First-principles data

Tl2Zn2Si8O19 (C2, No. 5) was studied in r2SCAN meta-GGA, where its number of 6s electrons per thallium atom in filled states equals 1.9, its thallium 6s band centre (filled states only, valence band top at zero) equals -2.31 eV, its number of 6p electrons per thallium atom in filled states equals 0.5, its thallium 6p band centre (filled states only, valence band top at zero) equals -2.84 eV, its number of 3d electrons per zinc atom in filled states equals 9.9 and its zinc 3d band centre (filled states only, valence band top at zero) equals -3.95 eV.

Within r2SCAN meta-GGA, BaCu2GaSn (P4/nmm) is found to have a cell volume per atom of 22.0 A^3/atom.

Rb3YCl6 (C2/c, No. 15) was studied in r2SCAN+rVV10, where its energy above the convex hull equals 0.0 meV per atom, its cohesive energy equals 4.00 eV per atom and its calculated density equals 2.99 g/cm³.

Within r2SCAN meta-GGA, ScZr3Fe8 (R3m, No. 160) is found to have a DOS(EF) of 0.52 per eV per atom.

Within r2SCAN meta-GGA, La5Cu4P4O4Cl2 (I4/mmm, No. 139) is found to have a number of 3p electrons per phosphorus atom in filled states of 3.9, a barycentre of the filled part of the P 3p band referenced to the Fermi energy of -3.53 eV, a number of 2p electrons per oxygen atom in filled states of 4.7, a barycentre of the filled part of the O 2p band referenced to the Fermi energy of -3.35 eV, a number of 3p electrons per chlorine atom in filled states of 5.4 and a barycentre of the filled part of the Cl 3p band referenced to the Fermi energy of -4.11 eV.

Within r2SCAN meta-GGA, Ca2In6Sn (P-3m1) is found to have an ωp of 4.83 eV, an rms band velocity at the Fermi level of 7.83 ×10⁵ m/s, a λ × ρ0 of 17.6 ×10⁻¹⁶ Ω m², a ħω_p,min of 3.94 eV, a highest plasma frequency ωp in any direction of 5.22 eV and a ρ0λ along the best axis of 15.3 ×10⁻¹⁶ Ω m².

Within r2SCAN meta-GGA, ScNb4Mn5 (P4/mmm, No. 123) is found to have a real relative permittivity (n² − k²) at 633 nm of 3.6 and an ε2 at 633 nm of 30.

Within r2SCAN meta-GGA, Ba3Al2Sn4 (C2/m) is found to have a CIELAB lightness L* of 76, a colour parameter a* of 0.00, a b* value of -4 and a CIE 1976 a,b chroma of 4.

Within r2SCAN+rVV10 shifted to the HSE06 gap, LiTlO (Pmmn) is found to have a calculated optical absorption onset relative to Eg of 0.41 eV, a direct optical absorption onset E_onset at 10 μm⁻¹ of 2.06 eV and an ideal PCE at 0.5 μm absorber thickness (direct transitions only) of 20.4 %.

Within r2SCAN meta-GGA, BaCa6O(PO4)4 (R-3m, No. 166) is found to have an electron eff. mass (ab plane) of 0.67 m_e and a c-axis electron effective mass of 0.62 m_e.

Within r2SCAN shifted to the HSE06 gap, marcasite RuP2 is found to have a calculated optical absorption onset relative to Eg of 0.74 eV, a direct optical absorption onset E_onset at 10 μm⁻¹ of 2.23 eV, an α_direct at λ = 589 nm of 6.5 per μm and an ideal PCE at 0.5 μm absorber thickness (direct transitions only) of 13.4 %.

Within r2SCAN+rVV10, CsCuSe4 (P212121) is found to have a formation energy from the elements of -0.51 eV per atom.

Within r2SCAN meta-GGA, SrCaAgSi3 (Fmmm, No. 69) is found to have an average Bader charge of Sr of 1.37 e, an average Bader charge of Ca of 1.44 e, an average Bader charge of Ag of -0.77 e and an average Bader charge of Si of -0.68 e.

Pd8SbTe2 (C2/m, No. 12) was studied in r2SCAN meta-GGA, where its interband part of Im ε(ω) at a photon energy of 0.5 eV equals 87, its interband part of Im ε(ω) at a photon energy of 0.75 eV equals 56, its interband part of Im ε(ω) at a photon energy of 1 eV equals 43, its interband part of Im ε(ω) at a photon energy of 1.25 eV equals 34, its interband part of Im ε(ω) at a photon energy of 1.5 eV equals 27 and its interband part of Im ε(ω) at a photon energy of 2 eV equals 16.

Li2Pt2Zn3Al (P-4m2, No. 115) was studied in r2SCAN meta-GGA, where its density of states at the Fermi level with spin-orbit coupling equals 0.28 per eV per atom and its spin-orbit-corrected cohesive energy E_coh equals 3.34 eV per atom.

TiPdP (P-62m, No. 189) was studied in r2SCAN meta-GGA, where its Ti 3d partial density of states at the Fermi level per eV per Ti atom equals 1.12, its Pd 4d partial density of states at the Fermi level per eV per Pd atom equals 0.14 and its P 3p partial density of states at the Fermi level per eV per P atom equals 0.057.